ScTaIr2 (space group Cmmm, #65)
functional: DFT-PBEsol
volume: 16.0 Å3/atom